intermetallic Zr2GaAl3 (R-3m) was studied in PBEsol, where its mean atomic volume equals 17.1 Å³/atom.
the iron fluoride FeF4 (Cmmm) (under uniaxial strain of -0.75% in the [100] direction) was studied in LC-ωPBE (remark: not the ground state), where its largest local magnetic moment (spin contribution) equals 3.246 μ_B.
Within PBEsol, In2Al2AsBi3 (R3m) is found to have a VRH shear modulus G of 19.18 GPa, an isotropic Young's modulus in the Voigt–Reuss–Hill (VRH) scheme of 50.09 GPa, a single-crystal elastic constant C11 of 71.56 GPa, a single-crystal elastic constant C12 of 31.30 GPa, a single-crystal elastic constant C13 of 25.86 GPa and a single-crystal elastic constant C33 of 77.96 GPa.
Within HSE06+D3(BJ), SnHfSe2Te2 (P-3m1) (ε = -3.6% along [0001], all other strain components zero) is found to have a theoretical energy gap of 0.00 eV.
Within r2SCAN+SOC, Sr4SnTe5 (I4/mmm) is found to have a formation energy of -1.66 eV/atom.
Within HSE06, the copper lead arsenide CuPb2As3 (Cc) is found to have a near-Fermi-level density of states (DOS, window half-width ≈ 0.4 eV) of 0.115 states/eV per atom.
Al2CF2 (P-3m1) was studied in LDA, where its electron band mass equals 0.47 mₑ.
Within HSE06, ZrHfCSe (R3m) is found to have a near-Fermi-level density of states (DOS, window half-width ≈ 0.2 eV) of 0.083 states/eV per atom.
RhCdAuZn3 (I4/mmm) was studied in r²SCAN, where its D_calc equals 10.96 g/cm³, its avg. NN distance rNN equals 2.673 angstrom, its lattice parameter a equals 4.339 angstrom, its c lattice constant equals 19.59 angstrom, its average distance between Au and its 14 nearest neighbours equals 2.950 angstrom and its average distance between Cd and its 14 nearest neighbours equals 2.946 angstrom.
Within WC, intermetallic TiNbRu2 (C2/m) is found to have a near-Fermi-level density of states (DOS, window half-width ≈ 0.4 eV) of 1.164 states/eV per atom.
Ga3AlN2P2 (Cm) was studied in HSE06, where its theoretical energy gap equals 0.87 eV.
intermetallic NiCu3 (Pmmm) was studied in HSE06, where its theoretical energy gap equals 0.00 eV. When Cu0.75Ni0.25 (alloy, Fm-3m) is measured, the band gap is 0 eV (metallic, no gap).
the chromium sulfide Cr6S (P-31m) was studied in r2SCAN+rVV10, where its mean atomic volume equals 12.1 Å³/atom.
SiWO5 (Amm2) was studied in PET-OMat-S (machine-learned potential) (remark: without LO-TO splitting), where its highest optical phonon frequency at Γ equals 886 1/cm.
Within HSE06, InGa4P4Sb (Cm) is found to have a theoretical energy gap of 1.47 eV.
the beryllium zinc telluride BeZnTe2 (P-4m2) (under uniaxial strain of +0.8% in the [110] direction) was studied in HSE12s, where its theoretical energy gap equals 2.58 eV.
AlIn5As2Sb4 (P3m1) ((0001)-plane biaxial strain: -2%) was studied in r2SCAN+SOC, where its strain-induced change in total energy equals 8.306 meV per atom and its mean in-plane stress (negative in compression) equals -2.138 GPa.
Within PBEsol, the cesium gold fluoride Cs2AuF (R-3m) is found to have a mean atomic volume of 33.9 Å³/atom.
Within r²SCAN, intermetallic LaRu2 (Fd-3m) (lattice fixed to that of LaCo2) is found to have an avg. NN distance rNN of 2.742 angstrom and a mean distance between the ruthenium site and the 6 closest atoms of 2.593 angstrom.
the niobium arsenide NbAs (I41md) (+3.6% shear deformation between [100] and [001]) was studied in PET-MAD-S 1.6 (machine-learned potential), where its strain-induced change in total energy equals 6.330 meV per atom and its shear component of the stress tensor equals 3.282 GPa.
GeSb2Te4 (R3m) ((0001) in-plane biaxial strain of +2%, no out-of-plane cell relaxation) was studied in r2SCAN+rVV10, where its strain-induced change in total energy equals 7.224 meV per atom and its mean in-plane stress (negative in compression) equals 1.756 GPa.
Within HSE12s, intermetallic ZrRhPtIn (I-4m2) is found to have a theoretical energy gap of 0.00 eV.
Zn3AsBrCl2 (Pm) was studied in r²SCAN, where its ε(0) equals 8.8.
Sn4SiGe5 (Imm2) ((010)-plane biaxial strain: -3%) was studied in HSE06, where its mean atomic volume equals 26.0 Å³/atom.
the magnesium aluminum selenide MgAl2Se4 (I-42m) was studied in PBEsol, where its single-crystal elastic constant C33 equals 47.91 GPa, its single-crystal elastic constant C44 equals 20.07 GPa and its VRH Poisson's ratio equals 0.299.
Within PBEsol, the yttrium aluminum nitride YAlN2 (P3m1) is found to have a lattice parameter a of 3.459 angstrom, a c lattice constant of 5.436 angstrom, a D_calc of 4.241 g/cm³ and an avg. NN distance rNN of 1.977 angstrom.
Nb2Mo2CN3 (P3m1) was studied in HSE06, where its theoretical energy gap equals 0.00 eV.
KGeSb (P63mc) was studied in r2SCAN+SOC, where its mean atomic volume equals 32.1 Å³/atom.
Hf3Se2 (I4/mmm) (+1% uniaxial strain along [110]) was studied in r2SCAN+D3(BJ), where its frequency of the lowest Γ-point optical mode (negative values denote imaginary frequencies) equals 72.23 1/cm.
Within SOGGA, the palladium tin selenide Pd3SnSe5 (R3) is found to have a near-Fermi-level density of states (DOS, window half-width ≈ 0.2 eV) of 0.371 states/eV per atom.
the lithium gallium carbide LiGaC (F-43m) was studied in r²SCAN, where its hole effective mass (harmonic mean over directions) equals 0.277 mₑ.
In2C3 (C2/m) was studied in LDA, where its near-Fermi-level density of states (DOS, window half-width ≈ 0.2 eV) equals 0.113 states/eV per atom.